First-principles data

As measured, Ca3Al2Ge3O12 (Ia-3d) has an optical gap of 6.0 eV (garnet, approximate, absorption edge near 210 nm, diffuse reflectance) and a density of 4.37 g/cm³ (garnet, powder, buoyancy in n-octane). Within DFT-HSE06, Ca3Al2Ge3O12 (space group Ia-3d) is found to have a computed smallest valence-to-conduction band separation at the same k-point of 5.70 eV, a computed band gap with SOC of 5.70 eV, a density of 4.36 g cm⁻³ and a ΔE vs. competing phases of -40 meV per atom.
Within DFT-PBEsol, YHf3N5 (space group Cmcm) is found to have a density of 10.40 g cm⁻³ and a ΔE vs. competing phases of -19 meV per atom.
Mg₃Zn₈InTe₁₂ (space group P1, #1) was studied in HSEsol, where its total magnetic moment per atom equals 0.00 μB per atom.
The (001) surface of Mg2IrO4 (space group Imma) was studied in DFT-r2SCAN, where its surface energy σ equals 1.39 J m⁻².
The (111̄) facet of Ag₃As₂O₇ (space group P2₁/c, #14) was studied in DFT-r2SCAN, where its work function equals 6.50 eV.
The (201) surface of Li2MgO2 (space group Pmma) was studied in DFT-r2SCAN, where its non-dissociative H₂ adsorption energy with the r2SCAN functional equals -0.08 eV.
Within r2SCAN+rVV10, Ni7RhCu7Zn13Ge4 (space group P4mm) is found to have a total magnetic moment per atom of 0.00 μB per atom.
Within r2SCAN+rVV10, GdMnSc22Te12Se24 (space group Pmm2) is found to have a volume of 26.6 Å3/atom.